DFT results

According to HSE06 hybrid DFT, MnInAsSe in R3m has a calculated band gap of 1.41 eV.

At the r²SCAN+rVV10 level, Sr<sub>3</sub>SnS<sub>4</sub> in Pm-3m, cubic shows a calculated band gap of 0.62 eV.

At the r2SCAN meta-GGA level, Tl<sub>2</sub>Te<sub>2</sub>Se in Pnma, orthorhombic shows a calculated band gap of 0.71 eV.

According to r2SCAN meta-GGA, Cs3InF6 in Fm-3m has a calculated band gap of 6.05 eV.